PET-MAD-S 1.6 (machine-learned potential) predicts that B1 silicon carbide has an energy relative to the P3m1 structure of 795.8 meV/atom.